Computed values

With LDA, we obtain for KLi₂BN₂ in I4/mmm, tetragonal a hole mass (harmonic mean over directions) of 1.208 m_e, a shear modulus (Hill average) of 31.91 GPa, a Young's modulus (Hill average) of 82.58 GPa, an elastic constant C11 of 112.4 GPa and an elastic constant C12 of 51.68 GPa. Calculations on ordered InGa₀.₅Al₀.₅O₃ in R3, rhombohedral (at a pressure of 6 GPa) with RPBE yield an electron effective mass of 0.25 m_e. Calculations on ordered AlTe₀.₅Se₀.₅ in R3m, rhombohedral with revPBE yield a theoretical smallest direct gap of 1.411 eV. Calculations on Ta2O5 in Cmmm (-0.5% biaxial strain in the (100) plane) with PBE yield a hole mass (harmonic mean over directions) of 2.207 m_e, an energy relative to the unstrained cell of 1.137 meV/atom and a mean in-plane stress, positive in tension of -2.437 GPa.